Calculated properties

Task: estimate the r²SCAN result for the (10-2) surface of C<sub>6</sub>N<sub>4</sub> (ethenetetracarbonitrile) (No. 136).
Answer: IP 8.4 eV

Task: estimate the r2SCAN+rVV10 result for the (110) surface of Hg2SeS (P-4m2).
Answer: IP 5.6 eV

Q: What does r²SCAN give for the Na<sub>2</sub>GeTeO<sub>6</sub> (0001) surface (No. 163)?
A: The IP is 5.2 eV.

Task: estimate the r²SCAN result for the BiRbSiS<sub>4</sub> (001) surface (No. 14).
Answer: IP 4.3 eV

Q: What does r²SCAN give for the (100) surface of Ba2CaWO6 (I4/m)?
A: The IP is 5.3 eV.

Task: estimate the r²SCAN result for the AuGdTe<sub>2</sub> (001) surface (No. 12).
Answer: IP 5.9 eV

Task: estimate the r2SCAN+rVV10 result for the NdSb<sub>3</sub>Te<sub>6</sub> (0001) surface (No. 166) (remark: 4f levels left out).
Answer: IP 5.5 eV

Q: What does r²SCAN give for the GaAgTeSe (010) surface (No. 9)?
A: The IP is 5.6 eV.